Calculated properties

r²SCAN gives the (101) Rh2ZnTe surface (I4/mmm, tetragonal) a work function of 4.62 eV. r²SCAN+rVV10 gives the (3-1-21) LuAl3Te6 surface (P-31c, trigonal) an ionization potential of 5.78 eV. r²SCAN0 predicts that Ba16GaZr3O24 (P1, triclinic) (remark: the magnetic order is undecided) has a magnetic moment of 0.02 μB/atom. r²SCAN+rVV10 predicts that Nb2Te3SeI4 (P1, triclinic) has a bulk modulus of 23 GPa. HSE06 predicts that MnAl2Te4 (I-42m, tetragonal) has a formation energy of -0.63 eV/atom. r²SCAN predicts that HfTi2TaNbC5 (Cm) has a formation energy of -0.90 eV/atom. r²SCAN+rVV10 predicts that the (110) PbPtSnO6 surface (P42nm, tetragonal) has a surface energy of 1.44 J/m2. r²SCAN+rVV10 gives CsCuTiSeS2 (C2221) a Debye mean of the sound speeds of 1.93 km/s, a highest sound speed in any direction of 4.58 km/s, a lowest sound speed in any direction of 1.26 km/s, an acoustic impedance of a polycrystal of 12.7 MRayl and a least lattice thermal conductivity at 300 K by Cahill's model of 0.41 W/(m K). r²SCAN predicts that the (101) surface of PdAu2 (Immm) has a surface energy of 1.08 J/m2. r²SCAN+rVV10 gives NaCa2Ir2O7 (Cmc21) a shear modulus of 58 GPa and a Young's modulus of 154 GPa. r²SCAN+rVV10 gives NbS3-I (P-1) a magnetic moment of 0.00 μB/atom. r²SCAN predicts that Lu3C2 (C2/m, monoclinic) has a shear modulus of 64 GPa and a Young's modulus of 155 GPa. r²SCAN gives the (201) ScNi3 surface (Cmcm, orthorhombic) a surface energy of 2.07 J/m2. r²SCAN gives Ti8Pt8GaGe4Si3 (I-4m2, tetragonal) a shear modulus of 58 GPa and a Young's modulus of 157 GPa. r²SCAN+rVV10 gives the (211) As2S9 surface (I213, cubic) (remark: perhaps lowered by a distortion) a surface energy of 0.11 J/m2. HSE06+D3 gives Mg3CdTe3S (R3m, rhombohedral) a volume of 29.5 Å³/atom. r²SCAN predicts that Zr35Po (P-6m2, hexagonal) has a density of 6.67 g/cm³, an energy above competing phases of 43 meV/atom, a cohesive energy of 5.59 eV/atom and a states at Fermi level of 0.86 per eV per atom. HSE06+D3 gives Mg2Ga2Se3S2 (P-3m1, trigonal) a magnetic moment of 0.00 μB/atom. r²SCAN predicts that the (11-1) surface of Dy2Ru2Sn (C2/c) has an adsorption energy of whole N2 in r2SCAN of -1.80 eV. r²SCAN predicts that YFe4B (P6/mmm, hexagonal) has a magnetic moment of 1.40 μB/atom. r²SCAN gives Ba7Pt5 (C2/m, monoclinic) a formation energy of -0.77 eV/atom. r²SCAN predicts that the (0001) surface of MnSb2O6 (P-31m) (remark: may be polar) has a surface energy of 1.65 J/m2. B3LYP gives Mg2Pt3O8 (R-3m) a formation energy of -1.35 eV/atom. r²SCAN+U gives the (100) surface of Cu2Be3O5 (I-4m2) a surface energy of 1.46 J/m2. r²SCAN+rVV10 predicts that Li2Ca2MgSn2Te6 (R3m, rhombohedral) has a bulk modulus of 42 GPa. r²SCAN gives the (011) surface of Ba3Hf5O13 (Pmma) a surface energy of 1.12 J/m2. PBEsol predicts that the (10-13) surface of Y2Pt4GaPb (P-3m1) has a surface energy of 1.25 J/m2. HSE06 predicts that Gd3CuO6 (P-1, triclinic) has a magnetic moment of 0.00 μB/atom. RPBE predicts that the (10-12) NiAs-type chromium monoantimonide surface has an adsorption energy of N by RPBE of 0.36 eV. r²SCAN predicts that the (114) TiV2Tc2 surface (I4/mmm, tetragonal) has a work function of 3.90 eV. r²SCAN gives La12CrMo11N36 (P1, triclinic) a density of 5.60 g/cm³, an energy above competing phases of 19 meV/atom and a cohesive energy of 5.83 eV/atom. r²SCAN gives Na7O2(PO4) (P21) a bulk modulus of 51 GPa.